DFT results

We ran GGA-PBEsol on Mg$_3$Zn$_3$Se$_5$Te in P3m1, #156 (remark: without LO-TO splitting) and found that its top optical phonon is 322 cm-1. We ran HSE on CsK$_2$Au$_3$ in P4/mmm, #123 and found that its computed band gap is 0.00 eV. When RbLiTe in P4/nmm, #129 is calculated with r²SCAN, the volume is 32.6 Å³/atom. When BaCo$_2$Sb$_2$ in I4/mmm, #139 is calculated with HISS (remark: doubtful: it relaxed to a cell whose proportions differ from the given one's by over 8%), the computed band gap is 0.00 eV. We ran PET-OMat-S (machine-learned potential) on PtCo3 in Pm-3m and found that its shear modulus (Hill average) is 100.5 GPa, its Young's modulus (Hill average) is 234.8 GPa, its elastic constant C11 is 200.0 GPa, its elastic constant C12 is 77.04 GPa, its elastic constant C44 is 139.6 GPa and its Poisson's ratio (Hill average) is 0.169. We ran GGA-PBEsol on HfTiZnGa in I-4m2, #119 and found that its phonon-limited resistivity at 300 K is 30.8 μΩ cm. We ran WC on L12 TaRh$_3$ (+2.4% strain along [001], no Poisson relaxation) and found that its density of states within about 0.2 eV of the Fermi level is 0.560 states/eV per atom and its mean Fermi velocity is 5.083 10⁵ m/s. We ran PET-MAD-S 1.6 (machine-learned potential) on Sr$_2$CuZn in Amm2, #38 (remark: without LO-TO splitting) and found that its top optical phonon is 162 cm-1. We ran PET-OMat-S (machine-learned potential) on Cu2PS4 in I-42m and found that its elastic constant C44 is 28.13 GPa, its Poisson's ratio (Hill average) is 0.341, its longitudinal speed of sound in a polycrystal is 4.338 km/s, its transverse speed of sound in a polycrystal is 2.129 km/s and its elastic Debye temperature is 263.9 K. When KLiZnTe$_2$ in I-4m2, #119 is calculated with PET-OMAD-S (machine-learned potential), the bulk modulus is 23 GPa. We ran GGA-PBEsol on ordered Sn$_{0.25}$Si$_{0.75}$ in Pmmn, #59 (under biaxial strain of -0.75% in the (010) plane) and found that its lowest optical phonon at the zone centre (negative if imaginary) is 67.26 cm⁻¹. When ordered In$_{0.4}$Ga$_{0.2}$Al$_{0.4}$N in I-4m2, #119 is calculated with LDA, the volume is 12.3 Å³/atom.